the (001) orthorhombic MoGe2 surface (d_slab = 17.1 Å) was studied in PBE (remark: doubtful: it includes the strain energy of another functional's geometry), where its surface energy per unit area equals 2.16 J m⁻². Within PBE, the (11-20) Al4P2AsSb surface (R3m) (d_slab = 10.1 Å) is found to have an electron affinity of 4.52 eV. the (10-10) TiNbC2 surface (R-3m) (d_slab = 5.4 Å) was studied in r2SCAN (remark: doubtful: it includes the strain energy of another functional's geometry), where its surface energy per unit area equals 3.86 J m⁻². HfTi3N4 (Cmmm) was studied in r2SCAN, where its lattice parameter a equals 6.102 Å, its cell parameter along the b axis equals 8.631 Å and its lattice parameter c equals 3.059 Å. Tin substituting for aluminum (SnAl) in AlGaH6 (Imma) (sublattice concentration 1/4) was studied in PBE, where its substitutional energy equals 2.16 eV. Within PBE+D3, the (001) Sr2CuO3 surface (Immm) (d_slab = 19.1 Å) (remark: doubtful) is found to have a DOS near EF (about ±0.2 eV) of 0.119 states/eV per atom. Within HSE06@PBE, the (001) rocksalt YN surface (d_slab = 14.7 Å) is found to have an electron affinity of 2.64 eV. Within PBEsol, magnesium substituting for cadmium (MgCd) in CdTe (P3m1) (sublattice concentration 1/18) is found to have a lattice parameter a of 4.584 Å, a lattice parameter c of 7.514 Å, an average distance from the impurity site to the 4 nearest atoms of 2.789 Å and a relative variation of the volume per atom of -0.132 %.